BiSbTe3 (space group R3m, #160), 2D form, layer count 1 by rev-vdW-DF2 => ΔH_f -0.10 eV/atom
K2MnCl4Br2 (space group I4/mmm, #139) by r2SCAN => ΔH_f -1.64 eV/atom
Sc2Rh4ZnSn (space group R-3m, #166) by r2SCAN+rVV10 => ΔH_f -0.93 eV/atom
Ag8Sn3 (space group C2/m, #12) by PBEsol => ΔH_f -0.02 eV/atom
ScCo6Ge4Si2 (space group P6/mmm) by LDA (remark: doubtful: it includes the strain energy of another functional's geometry) => ΔH_f -0.47 eV/atom
TaVSe5 (space group Pmn21, #31) by r2SCAN+D3(BJ) => ΔH_f -0.46 eV/atom
RuIrO4 (space group I41md, #109) by r2SCAN+rVV10 => ΔH_f -1.12 eV/atom
Mg2Ge2PAs3 (space group C2) by PET-OMat-S (machine-learned potential) => ΔH_f -0.27 eV/atom
Ti6RuCu5 (space group Cmm2) by HSE06 (remark: doubtful: it includes the strain energy of another functional's geometry) => ΔH_f -0.15 eV/atom
Sc2ZrCoCu2Al3 (space group Amm2) by PBEsol => ΔH_f -0.48 eV/atom
YSc2In3N6 (space group Cm) by LDA (remark: doubtful: it includes the strain energy of another functional's geometry) => ΔH_f -1.06 eV/atom
Zr2PS2 (space group R-3m, #166) by rVV10 => ΔH_f -1.54 eV/atom